DFT results

r2SCAN gives ScV₃Ru₄ [P4/mmm] a lattice parameter along the a axis of 4.284 Å, a c-axis lattice parameter of 6.081 Å, a D_calc of 8.959 g/cm³, an avg. NN distance r_NN of 2.613 Å and an average distance from V to its 8 nearest neighbors of 2.618 Å.
HISS gives the (110) Ca₃Pd₂Ag surface [P4/mmm] (5.0 Å film) a DOS within ~0.2 eV of E_F of 0.443 states/eV per atom.
WC gives tin replacing aluminum in Al₂CS [P-4m2] (1 in 16) (remark: doubtful: it includes the strain energy of another functional's geometry) a substitution energy of 1.99 eV.
r2SCAN predicts that a neutral zinc-site vacancy in Ca₄ZnAl [P4/mmm] (24-atom cell, from the pure elements) has a formation energy E_f of 1.07 eV.
r2SCAN+SOC gives a neutral calcium-on-palladium antisite in Ca₂PdIn [P4/mmm] (32-atom cell) a DOS within ~0.4 eV of E_F of 0.536 states/eV per atom.
r2SCAN predicts that the (101) Fe₅Co₃Pd₂ surface [P4/mmm] (10.8 Å film) has a DOS within ~0.2 eV of E_F of 0.431 states/eV per atom, a spin polarisation near the Fermi level of -38.97 % and a maximum local spin moment of 3.363 Bohr magnetons.
HSE06 gives In3Ga3P2As4 [Pm] (remark: doubtful: it includes the strain energy of another functional's geometry) a mixing energy relative to In₃PAs₂ and Ga₃PAs₂ in the Pm structure of 23.09 meV atom⁻¹.
SG4 gives the (100) potassium tetrahydroborate surface [P4₂/nmc] (11.6 Å film) a surface energy σ of 0.19 J/m2.
HSE06+D3(BJ) predicts that HfZr₂Se₂Te₄ [P1] has a DOS within ~0.4 eV of E_F of 0.121 states/eV per atom.
optB88-vdW predicts that the (010) Ag₃SF₂ surface [Immm] (9.8 Å film) has a DOS within ~0.2 eV of E_F of 0.288 states/eV per atom.
PBEsol gives a neutral silicon-on-cobalt antisite (site 2 of 2) in RuCo₃Si₈ [Fmmm] (24-atom cell) a DOS within ~0.4 eV of E_F of 0.318 states/eV per atom.
WC predicts that ordered Ba₀.₅Sr₀.₅Si₂ [P2/m] (remark: doubtful: it includes the strain energy of another functional's geometry) has a mixing energy relative to BaSi₂ and SrSi₂ in the P-3m1 structure of 3.750 meV atom⁻¹.